G0W0@r2SCAN run on C2NTi3 (space group Immm, no. 71) finished: τe at 2 eV (G₀W₀) = 9.1 fs, inelastic mean free path (IMFP) of 2 eV electrons from G₀W₀ = 3.0 nm, inelastic mean free path (IMFP) of 5 eV electrons from G₀W₀ = 1.01 nm, G0W0 quasiparticle lifetime of holes 2 eV below the Fermi level = 16.4 fs, inelastic scattering length of holes at 2 eV in the G0W0 approximation = 9.7 nm
strained cells' levels (r2SCAN, without spin-orbit coupling) run on As2BaIn2 (space group P2/m, no. 10), temperature: 300, bands: hse06, carriers: electrons, doping: 18 finished: conduction-band deformation potential = 3.2 eV
r2SCAN run on Ge3Pu (space group Pm-3m, no. 221) finished: theoretical E_gap = 0.00 eV
r2SCAN run on Lu5Co2B6 (space group R-3m) finished: D_calc = 9.60 g/cm^3, decomposition energy ΔEd (compound minus competing phases) = 42 meV atom⁻¹, energy of cohesion = 5.80 eV per atom, electronic density of states at the Fermi level N(EF) = 0.43 per eV per atom
r2SCAN with spin-orbit coupling run on In2PbSe (space group I-42d, no. 122) finished: E_inv (r2SCAN, negative for inverted bands) = -1.23 eV
r2SCAN+rVV10 run on Se4SiZn2 (space group I-4, no. 82) finished: magnetic moment per atom = 0.00 μB per atom
r2SCAN run on AlCZr3 (space group Pm-3m, no. 221) finished: formation energy from the elements = -0.60 eV per atom
r2SCAN run on C3Nb2Zr (space group Immm, no. 71) finished: a* − b* = 7.7